Calculated properties

compound  space group  system  method  remark  result
Sn₆Se₅  No. 12  -  r2SCAN  -  density of states within about 0.4 eV of the Fermi energy 0.333 states/eV per atom
Pb₃CdS₄  No. 74  -  MS0  -  hole effective mass m_h* harmonically averaged over directions 0.247 m₀
Y₃Ir₃Sn  No. 63  -  PBEsol  -  volume 21 Å³ per atom
Cd3HgSeS3  Imm2  -  MACE-MPA-0 (machine-learned potential)  -  Voigt–Reuss–Hill shear modulus 13.87 GPa; isotropic Young's modulus in the Voigt–Reuss–Hill (VRH) scheme 37.90 GPa; max. Γ phonon freq. (computed cell) 263.0 1/cm; relative energy vs. Amm2 ordering 2.984 meV per atom; Voigt-Reuss-Hill Poisson ratio ν_VRH 0.366; longitudinal wave velocity of the polycrystalline aggregate 3.488 km s⁻¹
Ti2WMoCo8  P3m1  +5.4% shear strain between [0001] and [1-100]  PBEsol  -  net magnetic moment μ 0.4 μ_B/atom
ZnPbTe₂  No. 123  -  r2SCAN  -  formation energy per atom -0.2 eV per atom
ZrTiC2  P-3m1  -  HSE06  -  formation energy per atom -0.9 eV per atom
CeAs₅  No. 11  at 4.5 GPa  HISS  doubtful  spin polarization near the Fermi level 4.54 %
MoRuCoAl  Pmmm  -  HSEsol  -  net magnetic moment μ 0.5 μ_B/atom
ScRhGeAl₄  No. 123  -  PBEsol+DMFT  -  largest paramagnetic-state d-shell local moment at long times 0.000 Bohr magnetons; maximum short-time (τ = 0) d-shell moment 1.088 Bohr magnetons; quasiparticle mass renormalisation 1.008
BaMg₂LaMn  No. 123  -  BEEF-vdW  -  volume 31 Å³ per atom
FeCo4Ni  P6/mmm  -  HSE06  doubtful: it includes the strain energy of another functional's geometry  formation energy per atom 0.0 eV per atom